{"formula": "zinc-blende GaN", "sg": "F-43m", "xc": "HSEsol", "calculated band gap E_g [eV]": 2.75, "experiment": "band gap 3.23 eV (zincblende, 298 K)"}
{"formula": "Hf₂NbNiSi₄", "sg": "No. 6", "xc": "MACE-MPA-0 (machine-learned potential)", "average volume per atom [Å³ per atom]": 15.4}
{"formula": "PbCdSSe", "sg": "P4/mmm", "xc": "MACE-MPA-0 (machine-learned potential)", "bulk modulus B_0 [GPa]": 50}
{"formula": "BaSrTi2O6", "sg": "P4/mmm", "case": "+0.5% uniaxial strain along [001]", "xc": "PET-MAD-S 1.6 (machine-learned potential)", "average volume per atom [Å³ per atom]": 12.4}
{"formula": "Cs₂Sn₂Cl₃Br₃", "sg": "No. 115", "case": "+2.4% uniaxial strain along [100]", "xc": "LDA", "E_strain [meV per atom]": 2.378, "σ (uniaxial, tension positive) [GPa]": 1.049}
{"formula": "PbZnSe₂", "sg": "No. 156", "xc": "vdW-DF-cx", "average volume per atom [Å³ per atom]": 29.3}
{"formula": "Pb2ZrSnO6", "sg": "P4mm", "case": "-3.6% uniaxial strain along [001]", "xc": "GGA-PBEsol", "directional harmonic mean hole mass ⟨1/m_h*⟩⁻¹ [m0]": 0.661, "E_strain [meV per atom]": 12.68, "σ (uniaxial, tension positive) [GPa]": -8.440}
{"formula": "MgS₃", "sg": "No. 113", "xc": "HSE06@PBE", "calculated minimum direct band gap [eV]": 2.786}
{"formula": "Ti3MoN2", "sg": "Imm2", "case": "+3% uniaxial strain along [001]", "xc": "GGA-PBEsol", "average volume per atom [Å³ per atom]": 12.4}
{"formula": "VWSi₄", "sg": "No. 65", "xc": "r2SCAN+rVV10", "D(E) averaged from about 0.2 eV below to about 0.2 eV above E_F [states/eV per atom]": 0.307}
{"formula": "HfGeN₂", "sg": "No. 12", "xc": "r²SCAN", "average volume per atom [Å³ per atom]": 12.7}
{"formula": "LaScO₃", "sg": "No. 12", "xc": "MACE-MPA-0 (machine-learned potential)", "lowest ω_opt(Γ) (< 0 if imaginary) [1/cm]": 101.6}
{"formula": "Al₃P₂Sb", "sg": "No. 156", "xc": "LDA", "formation enthalpy [eV atom⁻¹]": -0.37}
{"formula": "wurtzite BeTe", "sg": "P63mc", "xc": "GW (G0W0@PBE)", "calculated band gap E_g [eV]": 3.01, "experiment": "BeTe (F-43m): band gap 2.8 eV"}
{"formula": "TiAl3O6", "sg": "R3", "xc": "GGA-PBEsol", "formation enthalpy [eV atom⁻¹]": -2.99}
{"formula": "1T-Li₂MnO₂", "case": "+1.5% uniaxial strain along [0001]", "xc": "PBEsol+U", "maximum local spin moment [Bohr magnetons]": 4.658, "E_strain [meV per atom]": 0.931, "σ (uniaxial, tension positive) [GPa]": 2.064}